Q: What does r2SCAN give for Fe₂VTe₄ (space group #12)?
A: The ΔHf is -0.24 eV atom⁻¹.